At the LDA level, Sb<sub>2</sub>SnTe<sub>3</sub>Se<sub>2</sub> (No. 1) (remark: doubtful: it includes the strain energy of another functional's geometry) shows an excess enthalpy over a mechanical mixture of P1 Sb<sub>2</sub>SnSe<sub>5</sub> and P1 Sb<sub>2</sub>SnTe<sub>5</sub> of -7.040 meV/atom. According to HSE06+D3, Sb<sub>2</sub>SnTeSe<sub>4</sub> (No. 1) has an excess enthalpy over a mechanical mixture of P1 Sb<sub>2</sub>SnSe<sub>5</sub> and P1 Sb<sub>2</sub>SnTe<sub>5</sub> of 7.507 meV/atom.